Simulation summary

We ran LC-ωPBE on NaPbIrH6 [F-43m, No. 216] and found that its B0 is 47 GPa. When Sr2CdSe2F2 [P-4m2, No. 115] (on the lattice of Ba2CdSe2F2) is calculated with DFT-HSE06, the computed band gap is 2.40 eV. We ran DFT-PBEsol on BeZn3Se2Te2 [Pmm2, No. 25] (at 4.5 GPa) and found that its ε(0) is 9.9. When Ge2Si [P-3m1, No. 164] (-1.5% biaxial strain in the (0001) plane) is calculated with DFT-r2SCAN, the computed direct band gap is 0.850 eV.